DFT results

## gas-phase reaction B(OiPr)3 + HF → BF(OiPr)2 + iPrOH
transition-state theory on ωB97M(2)//PBE0-D3(BJ) results
remark: not checked against measurements; the barrier from the reactants' complex may be much higher
log10 of the rate per molecule in s⁻¹ under 100 Pa of the co-reactant (200 °C): -5.1
log10 of the rate per molecule in s⁻¹ under 100 Pa of the co-reactant (300 °C): -3.7
log10 of the rate per molecule in s⁻¹ under 100 Pa of the co-reactant (400 °C): -2.7

## gas-phase reaction TiF4 + H2O → TiF3(OH) + HF
transition-state theory on ωB97M-V//PBE0-D3(BJ) results
remark: not checked against measurements; the saddle lies below the separated products; the barrier from the reactants' complex may be much higher
log10 of the rate per molecule in s⁻¹ under 100 Pa of the co-reactant (200 °C): -0.7
log10 of the rate per molecule in s⁻¹ under 100 Pa of the co-reactant (300 °C): 0.0
log10 of the rate per molecule in s⁻¹ under 100 Pa of the co-reactant (400 °C): 0.5

## gas-phase reaction SiH2(NEt2)2 + HF → SiHF(NEt2)2 + H2
transition-state theory on r²SCAN-D4//PBE0-D3(BJ) results
remark: not checked against measurements; the barrier from the reactants' complex may be much higher
log10 of the rate per molecule in s⁻¹ under 100 Pa of the co-reactant (200 °C): -7.3
log10 of the rate per molecule in s⁻¹ under 100 Pa of the co-reactant (300 °C): -5.7
log10 of the rate per molecule in s⁻¹ under 100 Pa of the co-reactant (400 °C): -4.6

## gas-phase reaction TiCl4 + NH3 → TiCl3(NH2) + HCl
transition-state theory on ωB97M-V//PBE0-D3(BJ) results
remark: not checked against measurements; the barrier from the reactants' complex may be much higher
log10 of the rate per molecule in s⁻¹ under 100 Pa of the co-reactant (200 °C): -5.7
log10 of the rate per molecule in s⁻¹ under 100 Pa of the co-reactant (300 °C): -4.1
log10 of the rate per molecule in s⁻¹ under 100 Pa of the co-reactant (400 °C): -3.0

## the gas-phase reaction CoCl2(tmeda) + H2 → CoHCl(tmeda) + HCl, tmeda: tetramethylethylenediamine
transition-state theory on ωB97M-V results
remark: not checked against measurements; the saddle lies below the separated products; oxidative addition wasn't searched
log10 of the rate per molecule in s⁻¹ under 100 Pa of the co-reactant (200 °C): -9.8
log10 of the rate per molecule in s⁻¹ under 100 Pa of the co-reactant (300 °C): -7.4
log10 of the rate per molecule in s⁻¹ under 100 Pa of the co-reactant (400 °C): -5.7

## gas-phase reaction Te(OtBu)2 + H2O → Te(OH)(OtBu) + tBuOH
transition-state theory on PBE0-D3(BJ)//ωB97M-V results
remark: not checked against measurements; the barrier from the reactants' complex may be much higher
log10 of the rate per molecule in s⁻¹ under 100 Pa of the co-reactant (200 °C): -3.8
log10 of the rate per molecule in s⁻¹ under 100 Pa of the co-reactant (300 °C): -2.7
log10 of the rate per molecule in s⁻¹ under 100 Pa of the co-reactant (400 °C): -2.0

## gas-phase reaction SiH2(NHtBu)2 + NH3 → SiH(NH2)(NHtBu)2 + H2
transition-state theory on ωB97M(2)//PBE0-D3(BJ) results
remark: not checked against measurements; the barrier from the reactants' complex may be much higher
log10 of the rate per molecule in s⁻¹ under 100 Pa of the co-reactant (200 °C): -14.1
log10 of the rate per molecule in s⁻¹ under 100 Pa of the co-reactant (300 °C): -11.3
log10 of the rate per molecule in s⁻¹ under 100 Pa of the co-reactant (400 °C): -9.4

## gas-phase reaction Mo(NMe2)4 + NH3 → Mo(NH2)(NMe2)3 + HNMe2
transition-state theory on ωB97M-V//PBE0-D3(BJ) results
remark: not checked against measurements; the barrier from the reactants' complex may be much higher
log10 of the rate per molecule in s⁻¹ under 100 Pa of the co-reactant (200 °C): -4.1
log10 of the rate per molecule in s⁻¹ under 100 Pa of the co-reactant (300 °C): -3.0
log10 of the rate per molecule in s⁻¹ under 100 Pa of the co-reactant (400 °C): -2.2

## gas-phase reaction AlMe2(OiPr) + HF → AlMe2F + iPrOH
transition-state theory on r²SCAN-D4//PBE0-D3(BJ) results
remark: not checked against measurements; the reactants first form a complex; the barrier from the reactants' complex may be much higher; at the collision or kT/h limit
log10 of the rate per molecule in s⁻¹ under 100 Pa of the co-reactant (200 °C): 7.0

## gas-phase reaction Rh(iPr-amd)(C2H4)2 + NH3 → Rh(NH2)(C2H4)2 + HiPr-amd, iPr-amd: N,N'-diisopropylacetamidinato
transition-state theory on PBE0-D3(BJ) results
remark: not checked against measurements; the saddle lies below the separated products; the barrier from the reactants' complex may be much higher
log10 of the rate per molecule in s⁻¹ under 100 Pa of the co-reactant (200 °C): -2.8
log10 of the rate per molecule in s⁻¹ under 100 Pa of the co-reactant (300 °C): -0.6
log10 of the rate per molecule in s⁻¹ under 100 Pa of the co-reactant (400 °C): 1.0

## gas-phase reaction Pt(MeCp)Me3 + H2 → Pt(MeCp)HMe2 + CH4
transition-state theory on PBE0-D3(BJ) results
remark: not checked against measurements; oxidative addition wasn't searched
log10 of the rate per molecule in s⁻¹ under 100 Pa of the co-reactant (200 °C): -13.9
log10 of the rate per molecule in s⁻¹ under 100 Pa of the co-reactant (300 °C): -10.7
log10 of the rate per molecule in s⁻¹ under 100 Pa of the co-reactant (400 °C): -8.6

## gas-phase reaction SiH2(NEt2)2 + H2O → SiH2(NEt2)(OH) + HNEt2
transition-state theory on CCSD(T)//PBE0-D3(BJ) results
remark: not checked against measurements; the barrier from the reactants' complex may be much higher
log10 of the rate per molecule in s⁻¹ under 100 Pa of the co-reactant (200 °C): -6.1
log10 of the rate per molecule in s⁻¹ under 100 Pa of the co-reactant (300 °C): -4.8
log10 of the rate per molecule in s⁻¹ under 100 Pa of the co-reactant (400 °C): -3.8

## the gas-phase reaction Ge(NEtMe)4 + H2O → Ge(NEtMe)3(OH) + HNEtMe
transition-state theory on PBE0-D3(BJ) results
remark: not checked against measurements; the barrier from the reactants' complex may be much higher
log10 of the rate per molecule in s⁻¹ under 100 Pa of the co-reactant (200 °C): -5.6
log10 of the rate per molecule in s⁻¹ under 100 Pa of the co-reactant (300 °C): -4.2
log10 of the rate per molecule in s⁻¹ under 100 Pa of the co-reactant (400 °C): -3.2

## gas-phase reaction Ti(NEt2)4 + HF → TiF(NEt2)3 + HNEt2
transition-state theory on ωB97M-V//PBE0-D3(BJ) results
remark: not checked against measurements; the reactants first form a complex; the barrier from the reactants' complex may be much higher
log10 of the rate per molecule in s⁻¹ under 100 Pa of the co-reactant (200 °C): 5.8
log10 of the rate per molecule in s⁻¹ under 100 Pa of the co-reactant (300 °C): 5.1
log10 of the rate per molecule in s⁻¹ under 100 Pa of the co-reactant (400 °C): 4.6

## the gas-phase reaction Sb(SiMe3)3 + H2O → Sb(SiMe3)2(OH) + SiHMe3
transition-state theory on ωB97M-V//PBE0-D3(BJ) results
remark: not checked against measurements; the barrier from the reactants' complex may be much higher
log10 of the rate per molecule in s⁻¹ under 100 Pa of the co-reactant (200 °C): -22.6
log10 of the rate per molecule in s⁻¹ under 100 Pa of the co-reactant (300 °C): -18.1
log10 of the rate per molecule in s⁻¹ under 100 Pa of the co-reactant (400 °C): -15.0

## gas-phase reaction SiH3(NEt2) + NH3 → SiH3(NH2) + HNEt2
transition-state theory on PBE0-D3(BJ) results
remark: not checked against measurements; the barrier from the reactants' complex may be much higher
log10 of the rate per molecule in s⁻¹ under 100 Pa of the co-reactant (200 °C): -9.1
log10 of the rate per molecule in s⁻¹ under 100 Pa of the co-reactant (300 °C): -7.3
log10 of the rate per molecule in s⁻¹ under 100 Pa of the co-reactant (400 °C): -5.9